Computed values

Formula  Symmetry  System  Theory  Remark  Result
Al(iPr-amd)(CH3)2 adsorbed on Al/Cu-terminated θ-CuAl2(101)  -  iPr-amd: N,N'-diisopropylacetamidinate  rev-vdW-DF2  -  change in zero-point vibrational energy (ZPVE) upon adsorption 0.03 eV; net QTAIM charge on the adsorbate -0.40 e; ΔΦ_ads at an area of 1.88 nm² per adsorbate -0.74 eV; highest unscaled harmonic adsorbate frequency ω_max 3087 cm-1
fluorinated α-Al₂O₃(0001) with 15.3 F/nm²  -  reaction Al* + 3 F* + 2 N2H4(g) → Al vacancy + AlF3(N2H4)2(g) at a top Al atom (originally bonded to 3 O and 3 F), 1.37 nm² cell  HSE06-D3(BJ)//r2SCAN+rVV10  not checked against measurements  overall reaction energy, normalized per atom removed 1.79 eV
the reaction RhCl(CO)2* → Rh(CO)2* + Cl* on Al/Rh-terminated RhAl(110) precovered with 5.9 Cl per nm²  -  1.01 nm² cell  optB88-vdW//rev-vdW-DF2  the same calculation in rev-vdW-DF2 missed its lab check on clean surfaces' barriers; the saddle has no imaginary mode on a rigid slab  energy of the activated complex relative to the reactant in the gas phase -2.18 eV
wurtzite ZnO  -  Mo-on-Zn substitution, charge +2, spin 1, about C3v symmetry, nucleus: O with 3 Zn at 2.03 Å and 1 Mo at 2.08 Å, 2.08 Å from the atom with the most spin  HSE06  -  ¹⁷O isotropic hyperfine coupling constant -0.08 MHz; A_dip(¹⁷O) (A∥ = A_iso + 2A_dip) 3.18 MHz; ¹⁷O nuclear quadrupole coupling e²Qq/h -1.18 MHz; EFG asymmetry (Vxx − Vyy)/Vzz 0.00; Voronoi spin population of the atom 0.083 electrons; PAW-sphere p spin population of the atom 0.035 electrons
dimerized Si₀.₅Ge₀.₅(100) (2×1) with one Cl adsorbed on every dimer atom  -  one impact of a neutral 25 eV Ar atom, incident along the normal, aimed at a point 0.1 Å from the highest Si atom, on a line that passes 0.64 Å from Cl 1.9 Å above the top and 0.10 Å from Si at the top, slab at 0 K, depths below the host's highest atom, negative above it  r2SCAN molecular dynamics  one trajectory, not a mean  potential energy gain after 507.3 fs 11.07 eV; potential energy gain after 675.3 fs 9.46 eV
W on Ga's site with added H near the interface of amorphous Al2O3 on β-Ga2O3(-201)  -  0.3 Å into the β-Ga2O3 from interface 1  HSE06  one site in one model; not checked against measurements  (+1/0) charge-state transition level above the valence-band edge of β-Ga₂O₃ 3.84 eV
amorphous-phase GeS₂  -  reaction S-S + CH3OH → S-OCH3 + H-S of one molecule with one S-S bond, at one 2.06 Å bond picked for a low product, with the attacked S bonded to 1 S and 1 Ge, and the leaving S to 1 S and 1 Ge at an angle of 95° to the bond  r2SCAN+rVV10  barely checked against measurements; a learned potential made the glass; probably about 0.2 eV too low, to judge by coupled cluster on molecules; the highest of 2 saddles  ΔE‡ (relative to the separated gas molecule and glass) 2.80 eV; Ea (from the molecule's lowest state next to the bond) 3.24 eV
HfO₂(1̄11) (monoclinic, fluorinated surface, 18.3 F/nm²)  -  reaction Hf(CF3COO)4* → Hf vacancy + Hf(CF3COO)4(g) at a top Hf atom (originally bonded to 6 F; already out on the surface, 6.3 Å from its lattice site), in a rebuilt form of the surface, 1.31 nm² cell  r2SCAN+rVV10  not checked against measurements; crowded by its periodic images; includes a rearrangement of the surface; the surface has many rebuilt forms, and lower ones may exist; the surface is metastable, as it has a lower form  etch product desorption energy 4.89 eV
gas-phase dissociative ionization e⁻ + Ti(OMe)4(OMe2) → Ti(OMe)3(OMe2) + OCH3⁺ (rearranged) + 2 e⁻  -  -  r2SCAN-D4//ωB97X-D3(BJ)  not checked against measurements  thermochemical onset at 0 K 11.55 eV
InGaAs2  -  recoiling Ga atom, CuAu-ordered zinc blende structure, bonded to 4 As, 144-atom cell at 0 K, kicked about 3° off [111], 5° from pointing at a bonded neighbour, on a line that passes 0.2 Å from the As atom 2.5 Å ahead, one trajectory after a recoil of 15.7 eV  r2SCAN molecular dynamics  -  residual As vacancy count 1; residual Ga vacancy count 0.00; residual In vacancy count 0.00; final N_int + N_off-site + N_antisite 2; N_repl (same-species replacements) 0.00; final displacement of the primary knock-on atom 0.4 Å
sixfold-coordinated site on the α-AlF₃ (011̄2) surface  -  reaction Al(tfac)* + F* + Htfac(g) → Al(tfac)2* + HF(g) (tfac = trifluoroacetylacetonate) at a top Al atom (originally bonded to 6 F), 1.92 nm² cell  r2SCAN+rVV10  not checked against measurements; a state may be metastable  ΔE of ligand uptake 0.01 eV
non-crystalline In–Ga–Zn oxide with [In]:[Ga]:[Zn] = 5:1:3  -  O atom (bonded to 3 In and 1 Ga; 3.26 Å from the defect) at interstitial H (charge +1; as a hydroxyl; nearest metals In at 2.6 Å, In at 2.6 Å, In at 2.7 Å, In at 2.7 Å and In at 2.8 Å)  r2SCAN  not checked against measurements; a learned potential made the glass; without the cell's charged background, about 0.2 eV higher per unit of positive charge; with the core hole its sign may differ  initial-state O 1s core-level binding energy shift relative to the O average in the defect-free film -0.34 eV; defect-induced initial-state shift in the O 1s binding energy of the same atom -0.04 eV
amorphous In-Zn mixed oxide with a molar In-to-Zn ratio of 2:1  -  O atom (bonded to 2 In and 2 Zn; 2.87 Å from the defect) at interstitial H (charge -1; as H on metal; nearest metals In at 1.9 Å, In at 2.0 Å, Zn at 2.5 Å, Zn at 2.8 Å and In at 3.0 Å)  r2SCAN  not checked against measurements; a learned potential made the glass; usually not the lowest form at this charge; without the cell's charged background, about 0.2 eV higher per unit of positive charge; with the core hole its sign may differ  initial-state O 1s core-level binding energy shift relative to the O average in the defect-free film -0.15 eV; defect-induced initial-state shift in the O 1s binding energy of the same atom -0.16 eV
Si₃H₈* scission to SiH₃SiH₂SiH₂* + H* on Si-terminated IrSi (011) (axis convention b < a < c) precovered by 7.6 Si nm⁻²  -  1.57 nm² cell  harmonic transition-state theory on optB88-vdW//rev-vdW-DF2  the same calculation in rev-vdW-DF2 missed its lab check on clean surfaces' barriers  decadic logarithm of the forward rate coefficient in s⁻¹ at 200 °C 7.2; decadic logarithm of the forward rate coefficient in s⁻¹ at 300 °C 8.0; decadic logarithm of the forward rate coefficient in s⁻¹ at 400 °C 8.6; log₁₀(k_−1/s⁻¹), reverse step, per site with θ = 1 for each reacting adsorbate, T = 300 °C 0.1; log10 γ at 300 °C, γ = reaction probability per gas-surface collision -3.1
wurtzite-type AlN(0001) capacitor with Ti-terminated TiN(111) electrodes at zero bias  -  8 cation planes thick, rock-salt TiN strained to fit the film, abrupt single-domain model, with 1/3 N added for each outermost cation at its top interface, polarized away from the top interface, at the interface that the polarization points toward  r2SCAN+rVV10  not checked against measurements; the film reconstructed here  distance between the film's outermost cation plane and the first electrode plane 2.27 Å; out-of-plane buckling of the electrode's atomic layer adjacent to the film 0.00 Å; area-normalized Bader charge of the adjacent half-electrode 4.46 e/nm²; mean Bader charge q_Bader of the film's outermost N -2.41 e; largest outward offset of the film's N from its terminal cation layer -0.62 Å
bilayer of SnSSe (S-Sn-Se from the bottom) on SnSSe (Se-Sn-S from the bottom) in AcB AcB stacking  -  sites lettered from the bottom, anions in capitals  LDA  not checked against measurements  VBM relative to the vacuum level above -6.136 eV; conduction band edge with respect to the vacuum level above the slab -5.350 eV
monoclinic HfO₂  -  W–Zr defect pair (W_Hf–Zr_Hf), charge +1, spin 1/2, about C1 symmetry, nucleus: Hf with 7 O at 2.04 to 2.28 Å, 3.41 Å from the atom with the most spin  HSE06  hardly checked against measurements for such a metal; the isotropic part lacks core polarization  principal component of A(¹⁷⁷Hf) with the smallest absolute value 6.48 MHz; ¹⁷⁷Hf principal hyperfine coupling constant (middle by magnitude) 7.10 MHz; principal component of A(¹⁷⁷Hf) with the largest absolute value 8.77 MHz
diamond-cubic Ge  -  interstitial B, charge -1, no free-carrier scattering, 1e20 defects/cm³  r2SCAN + T-matrix and Boltzmann transport  this method missed its lab check on dopants that give free carriers; rough, as its electronic state depends on the k-points  phonon thermal conductivity degradation (T = 300 K) 53 %; increase in thermal resistivity at 300 K 19 m K/kW
cubic Sc₂O₃  -  interstitial Mo  HSE06  a lower state may be missing; less sure for a partly filled d or f shell; a charge may not be stable; the host's gap may be too narrow; this method missed its lab check  (+3/+2) level relative to the valence band maximum 2.91 eV; (+3/+2) level's depth below the conduction band minimum 2.80 eV; (+2/+1) level relative to the valence band maximum 3.06 eV; (+2/+1) level's depth below the conduction band minimum 2.65 eV
F on O's site in amorphous In-Zn oxide (In:Zn = 1:5)  -  at an O site originally bonded to Zn at 1.96 Å, Zn at 1.98 Å, Zn at 2.00 Å, In at 2.23 Å  r2SCAN  a learned potential made the glass; not checked against measurements; one site in one model  Fermi level, counted upwards from the conduction band minimum, at which the ion takes two electrons and parts into a neutral O vacancy and a distant ion (charge +1) 1.15 eV
O_C defect near the polar-face SiO₂/4H-SiC interface  -  3.6 Å into the 4H-SiC from interface 2, the C face, (000-1), of 4H-SiC against SiO2, at a site bonded to 4 Si  HISS  one site in one model; shallow levels aren't counted  q(EF = E_VBM), 4H-SiC 2 e; stable charge q for a Fermi energy at the 4H-SiC conduction-band edge 0.00 e
amorphous Si3N4 with 4.3 NH2 and 4.3 NH per nm²  -  etch step (*N)2(*NH)Si(NH2) + HF(g) + HF(g) → (*N)(*NH)SiF(NH2) + *NH + HF(g) (HF breaking the Si-N back bond (to *N), with a second HF as the proton's relay), at the Si that starts bonded to N at 1.71, N at 1.71, N at 1.81 and N at 1.85 Å, whose 1.81 Å bond breaks, 1.16 nm² cell  RPBE//r2SCAN+rVV10  not checked against measurements; a proton is already shared or passed in the adsorbed state; one patch of a glass that a learned potential made; one site of one small amorphous model; the surface is metastable, as it has a lower form  co-adsorption energy of the two reactant molecules (negative if bound) -1.16 eV
m-ZrO₂  -  Hf–O defect pair (Hf_Zr–Oᵢ), charge -1, spin 1/2, about C1 symmetry, nucleus: O with 2 O at 2.04 to 2.33 Å and 3 Zr at 2.11 to 2.35 Å, part of the defect and with the most spin  HSE06  this charge is never the stable one  ¹⁷O isotropic hyperfine coupling constant -56.3 MHz; A_dip(¹⁷O) (A∥ = A_iso + 2A_dip) -97.3 MHz; ¹⁷O nuclear quadrupole coupling e²Qq/h -8.68 MHz; EFG asymmetry (Vxx − Vyy)/Vzz 0.25; Voronoi spin population of the atom 0.603 electrons; PAW-sphere s spin population of the atom 0.011 electrons
Ti₅Si₃  P6₃/mcm, #193  O–vacancy defect pair (Oᵢ–V_Ti), vacancy on the 6g Ti site  LAK + defect scattering theory  not checked against measurements; only the initial slope, as a whole at.% may add far less  average residual resistivity per at.% over crystal directions, dilute limit 78.5 μΩ cm per at.%